First-principles data

Q: What does PW6B95-D3(BJ)//ωB97X-D3(BJ) give for the homogeneous gas reaction in which RhCl(CO) oxidatively adds CH3CH2I to afford Rh(C2H5)ClI(CO) (remark: the same calculation in ωB97M-V missed its lab check on transition metals' reaction enthalpies)?
A: The heat of reaction ΔH at 298 K is -162.7 kJ/mol.

Q: What does ωB97M(2)//PBE0-D3(BJ) give for the gas-phase reaction BH2N(C(CH3)(NCH(CH3)2))(CH(CH3)2) → BH2N(C(CH3)(NCHCH3))(CH(CH3)2) + CH3 (remark: not checked against measurements)?
A: The ΔH_rxn at 298 K is 332.7 kJ/mol.

Task: estimate the r²SCAN-D4//ωB97X-D3(BJ) result for the gas-phase ligand exchange MoH2Cp2 + AlCl3 → MoHCp2Cl + AlHCl2 (remark: not checked against measurements).
Answer: heat of reaction ΔH at 298 K 86.1 kJ/mol

Q: What does r²SCAN-D4//ωB97X-D3(BJ) give for the gas-phase reaction Rh(CH2CHCH2)3 + CH3OH → Rh(CH2CHCH2)2(CH3O) + CH3CHCH2 (remark: the same calculation in ωB97M-V missed its lab check on transition metals' reaction enthalpies)?
A: The heat of reaction ΔH at 298 K is 53.6 kJ/mol.

Q: What does PBE0-D3(BJ) give for the gas-phase reaction TaCl5 + NH3 → TaCl4(NH2) + HCl (remark: not checked against measurements)?
A: The heat of reaction at 298 K (ΔH, negative if exothermic) is 18.6 kJ/mol and the ΔrS(298 K, 1 bar) is 2 J/(mol K).

Q: What does r²SCAN-D4//ωB97X-D3(BJ) give for the gas-phase reaction CoCp(CO) + Si(OH)(CH3)(OSiH3)2 → CoH(OSi(CH3)(OSiH3)2)Cp(CO) (second reactant: a molecular model of a silanol beside a methyl; surface modeled: a low-k organosilicate) (remark: not checked against measurements)?
A: The heat of reaction ΔH at 298 K is -31.6 kJ/mol.

Task: estimate the r²SCAN-D4//PBE0-D3(BJ) result for the gas-phase reaction Zr(NMe2)3(OiPr) → Zr(NMe2)3(OH) + propene (remark: not checked against measurements).
Answer: heat of reaction at 298 K (ΔH, negative if exothermic) 74.3 kJ/mol

Q: What does r²SCAN-D4//ωB97X-D3(BJ) give for the gas-phase formation of Sn(C2H5)Cl and Zn(C2H5)Cl from SnCl2 and Zn(C2H5)2 via ligand exchange (remark: not checked against measurements)?
A: The heat of reaction ΔH at 298 K is -3.4 kJ/mol.